Computed values

PET-OMAD-S (machine-learned potential) predicts that ZnMgO$_{2}$ (R3m, no. 160) (under biaxial strain of -1.2% in the (0001) plane) has a volume of 11.7 Å³ per atom.
PET-MAD-S 1.6 (machine-learned potential) gives Al$_{4}$RuOs (C2/m, no. 12) (sheared by +1.2% between the [010] and [100] axes) a lowest optical phonon at the zone centre (negative if imaginary) of 126.0 cm⁻¹.
DFT-PBE predicts that WMo3N4 (P-3m1) (+2% biaxial strain in the (0001) plane) has a lattice constant a of 2.914 Å, a lattice constant c of 11.33 Å, a density of 10.51 g/cm³, a mean distance to the nearest neighbour of 2.185 Å, a shortest distance from N to its first shell of neighbours of 2.164 Å and a longest distance from N to its first shell of neighbours of 2.225 Å.
DFT (LDA) gives SiO$_{2}$ (P6$_{4}$22, no. 181) (+1.5% axial strain in the [1$\bar{1}$00] direction) an energy relative to the unstrained cell of 1.079 meV/atom and a uniaxial stress, positive in tension of 1.742 GPa.
PBE+D3(BJ) gives MgSnO$_{2}$ (P4/nmm, no. 129) a volume of 14.4 Å³ per atom.
GFN1-xTB (tight binding) predicts that Ga$_{2}$InAlP$_{3}$As (Ima2, no. 46) has an energy relative to the Pm order of -5.200 meV/atom.
PBE+U gives Co$_{3}$Ba$_{2}$KO$_{6}$ (Fmm2, no. 42) a volume of 15.8 Å³ per atom.
SCAN gives InTi$_{6}$Sb (P$\bar{6}$m2, no. 187) (at 7.5 GPa) a density of states within about 0.2 eV of the Fermi level of 0.962 states/eV per atom.